First-principles data

AlF3 (Cmcm) by r2SCAN => density-of-states mass of conduction electrons 0.59 m0, effective DOS Nc (T = 300 K) 1.1e+19 cm⁻³, energy separation between the two lowest conduction bands 2.83 eV, effective mass of holes 5.0 m0, density of states effective mass of holes 5.7 m0, effective density of states in the valence band at room temperature 3.4e+20 cm⁻³
C14H13IN2PdS (P-1) by r²SCAN+rVV10 => shortest Pd–I bond length 2.60 Å
Ag1 Cs1 Hg1 Se2 (Cmme) by r²SCAN+rVV10 => principal component of the electric field gradient at the selenium site 8.88 ×10²¹ V/m², Se-site field-gradient asymmetry parameter 0.24
O6 Sb1 Y1 Zr1 (P-31c) by r2SCAN => r²SCAN energy gap without spin-orbit interaction 4.34 eV
CsMoHP2O9 (P21/c) by r2SCAN => effective electron mass in the a direction 1.8 m0
Ag1 Mg5 Pt6 (Immm) by r2SCAN => ΔHf -0.77 eV/atom
ordered HfTe1.5Se0.5 (P-3m1) by r²SCAN+rVV10 => average QTAIM atomic volume of Hf 14.4 Å³, average QTAIM atomic volume of Te 38.8 Å³, average QTAIM atomic volume of Se 32.7 Å³
Au1 Ga1 Mg2 (P21/m) by r2SCAN => DOS at the Fermi level 0.34 per eV per atom
Sr3Zn5 (C2/m) by r2SCAN => mean atomic volume 26.6 A^3/atom
Ge3 Ir4 La2 Sc1 (P-4m2) by r2SCAN (remark: metallic, and in good metals electrons carry most of the heat) => B/G ratio 2.83, longitudinal speed of sound 4.40 km/s, transverse wave speed cT 2.16 km/s, Debye-averaged speed of sound 2.42 km/s, Debye temperature 269 K, κL,min 0.68 W m-1 K-1
Ba1 Ga1 Rh1 (P4/nmm) by r²SCAN+rVV10 => mean Bader charge on barium atoms 1.11 e, mean Bader charge on rhodium atoms -0.81 e, mean Bader charge on gallium atoms -0.31 e
C14H16CdCl4N2 (P21/c) by r²SCAN+rVV10 => in-plane conduction-band effective mass 3.4 m0, density-of-states mass of conduction electrons 4.0 m0, effective DOS Nc (T = 300 K) 2e+20 cm⁻³, energy separation between the two lowest conduction bands 0.16 eV, density of states effective mass of holes 21 m0, effective density of states in the valence band at room temperature 2.4e+21 cm⁻³
Cu1 Hf1 Pt2 (P4/mmm) by r2SCAN => mean atomic volume 15.8 A^3/atom
Hf1 Mg2 Pd3 (P4/mmm) by r2SCAN => ΔHf -0.70 eV/atom
Ag6 Ba1 Se4 (P-6m2) by r2SCAN => mean atomic volume 22.3 A^3/atom
Mo1 O3 Sr1 (P-1) by r²SCAN+U => density-of-states mass of conduction electrons 4.2 m0, effective DOS Nc (T = 300 K) 2.2e+20 cm⁻³, separation between the lowest conduction band and the next one of the same spin 0.00 eV, effective mass of holes 2.3 m0, density of states effective mass of holes 4.8 m0, effective density of states in the valence band at room temperature 2.6e+20 cm⁻³
Au1 Cu1 In2 Se4 (I-42m) by r²SCAN+rVV10 => small-sphere absorption in water over the 400–700 nm range 8.8 μm²/μm³, small-sphere absorption in water over the 700–1350 nm range 3.6 μm²/μm³
Ag1 Pd1 Pt1 Y1 (Pmmm) by r2SCAN => K0 133 GPa
Cl5 Hg1 K1 Pb1 (C2/c) by r²SCAN+rVV10 => VBM-referenced center of mass of the occupied Hg 5d partial DOS -5.76 eV, n(Cl 3p) per atom summed over filled states 5.6, VBM-referenced center of mass of the occupied Cl 3p partial DOS -1.90 eV
Br3 Ga1 Ge1 (Cmcm) by HSE06 => computed electronic band gap 2.44 eV
Ca5Rh (Pnma) by r2SCAN => principal component of the electric field gradient at the rhodium site 2.83 ×10²¹ V/m², Rh-site field-gradient asymmetry parameter 0.59
Ir6 Ti1 Zn5 (Immm) by r2SCAN => density of states at the Fermi energy including spin-orbit interaction 0.41 per eV per atom, cohesive energy Ec including the spin-orbit interaction 4.58 eV/atom
At1 Br4 Cs5 (Immm) by r²SCAN+rVV10 => energy above the hull (EAH) 52 meV/atom, density 3.99 g/cc, formation energy with SOC -1.895 eV/atom
Ba2 Cu1 Zn7 (P-4m2) by r2SCAN => imaginary part of the interband dielectric function at 0.5 eV 59, imaginary part of the interband dielectric function at 0.75 eV 46, imaginary part of the interband dielectric function at 1 eV 40, imaginary part of the interband dielectric function at 1.25 eV 33, imaginary part of the interband dielectric function at 1.5 eV 26, imaginary part of the interband dielectric function at 2 eV 15
Cu2 K2 O12 S3 (P212121) by r²SCAN+U => molecular-field ordering temperature 27 K, Curie-Weiss temperature θCW -19 K, spin-wave bandwidth 12 meV
La4 Ni2 Zn3 (P2/m) by r2SCAN => n(La 5d) per atom summed over filled states 2.6, DOS-weighted average of E − EF over occupied La 5d states -1.84 eV, n(La 4f) per atom summed over filled states 0.2, DOS-weighted average of E − EF over occupied La 4f states -1.30 eV, n(Ni 3d) per atom summed over filled states 8.9, DOS-weighted average of E − EF over occupied Ni 3d states -1.94 eV
Br3 In1 K1 (P-3) by r²SCAN+rVV10 shifted to the HSE06 gap => static refractive index n(0) 1.91, optical permittivity ε_opt 3.64, n at 589 nm 1.99, Δn(λ → ∞) 0.081, Δn(589 nm) 0.137, Abbe value 15
Hf1 Ir9 Ta2 (P4/mmm) by r2SCAN => density of states at the Fermi energy including spin-orbit interaction 0.43 per eV per atom, cohesive energy Ec including the spin-orbit interaction 7.34 eV/atom
O10 Tm3 U2 (C2/m) by r²SCAN+U => n(Tm 5d) per atom summed over filled states 1.1, VBM-referenced center of mass of the occupied Tm 5d partial DOS -4.26 eV, n(U 6d) per atom summed over filled states 1.5, VBM-referenced center of mass of the occupied U 6d partial DOS -5.03 eV, n(U 5f) per atom summed over filled states 2.4, VBM-referenced center of mass of the occupied U 5f partial DOS -2.73 eV
C1 Ru1 V2 (R-3m) by r2SCAN => principal component of the electric field gradient at the vanadium site -0.37 ×10²¹ V/m², V-site field-gradient asymmetry parameter 0.00, abs(CQ) for V 0.460 MHz, maximum vanadium nuclear quadrupole resonance (NQR) frequency 0.099 MHz, principal component of the electric field gradient at the ruthenium site -3.62 ×10²¹ V/m², Ru-site field-gradient asymmetry parameter 0.00
P1 Rb1 S4 Zn1 (P21/m) by r²SCAN+rVV10 => electron band mass 1.20 m0
In6 Pd4 Sr1 (P-6m2) by r2SCAN => maximum ρλ over the transport axes 21.8 ×10⁻¹⁶ Ω m²